Calculated properties

ωB97M-V//ωB97X-D3(BJ) predicts that gaseous GeHMeCl (name: chlorohydrido(methyl)germanium) has a Ge 4p character of the excess-electron orbital in the relaxed anion of 50 %, a Ge 4s character of the excess-electron orbital in the relaxed anion of 20 %, a Cl 3p character of the excess-electron orbital in the relaxed anion of 10 %, a H 1s character of the excess-electron orbital in the relaxed anion of 9 %, a C 2p character of the excess-electron orbital in the relaxed anion of 8 % and an RMS radius of the excess-electron orbital in the relaxed anion of 1.9 Å. ωB97M-V//ωB97X-D3(BJ) gives gaseous Ge(O)Me2 (name: dimethyloxogermanium) a Ge 4p character of the excess-electron orbital in the relaxed anion of 37 %, an O 2p character of the excess-electron orbital in the relaxed anion of 24 %, a Ge 4s character of the excess-electron orbital in the relaxed anion of 14 %, a C 2p character of the excess-electron orbital in the relaxed anion of 8 %, a H 1s character of the excess-electron orbital in the relaxed anion of 5 % and an excess-electron orbital weight outside the occupied free-atom shells (relaxed anion) of 9 %. ωB97M-V//ωB97X-D3(BJ) gives gaseous Ge(NH2) (name: amidogermanium) a Ge 4p character of the excess-electron orbital in the relaxed anion of 89 %, a N 2p character of the excess-electron orbital in the relaxed anion of 8 % and an RMS radius of the excess-electron orbital in the relaxed anion of 2.2 Å. ωB97M-V//ωB97X-D3(BJ) gives gaseous GeF(NH2) (name: amidofluorogermanium) a Ge 4p character of the excess-electron orbital in the relaxed anion of 92 %, a F 2p character of the excess-electron orbital in the relaxed anion of 4 % and an RMS radius of the excess-electron orbital in the relaxed anion of 2.1 Å. ωB97M-V//ωB97X-D3(BJ) predicts that gaseous GeH2FCl (name: chlorofluorogermane) has a Ge 4p character of the excess-electron orbital in the relaxed anion of 45 %, a Ge 4s character of the excess-electron orbital in the relaxed anion of 19 %, a Cl 3p character of the excess-electron orbital in the relaxed anion of 18 %, a F 2p character of the excess-electron orbital in the relaxed anion of 9 %, a H 1s character of the excess-electron orbital in the relaxed anion of 6 % and an RMS radius of the excess-electron orbital in the relaxed anion of 1.9 Å. ωB97M-V//ωB97X-D3(BJ) predicts that gaseous Ge(O)H2 (name: dihydridooxogermanium) has a Ge 4p character of the excess-electron orbital in the relaxed anion of 45 %, an O 2p character of the excess-electron orbital in the relaxed anion of 27 %, a Ge 4s character of the excess-electron orbital in the relaxed anion of 12 %, a H 1s character of the excess-electron orbital in the relaxed anion of 11 %, an excess-electron orbital weight outside the occupied free-atom shells (relaxed anion) of 5 % and an RMS radius of the excess-electron orbital in the relaxed anion of 1.9 Å. ωB97M-V//ωB97X-D3(BJ) predicts that gaseous Ge(NMe2)2 (name: bis(dimethylamido)germanium) has a Ge 4p character of the excess-electron orbital in the relaxed anion of 84 %, a N 2p character of the excess-electron orbital in the relaxed anion of 8 % and an RMS radius of the excess-electron orbital in the relaxed anion of 2.4 Å.